When Ba2CaIn2P4 in C2/m is calculated with r²SCAN+rVV10, the stiffness coefficient c46 is 2.4 GPa.
When YBiCu₂O₂Se₂ in No. 99 is calculated with r²SCAN shifted to the HSE06 gap, the calculated energy difference ΔE (absorption onset minus band gap) is 0.06 eV, the energy at which direct absorption first reaches 10 per micrometre is 2.58 eV, the direct absorption coefficient at 589 nm is 3.8 per μm and the ideal solar cell efficiency for a 0.5 μm thick absorber with direct absorption only is 30.1 %.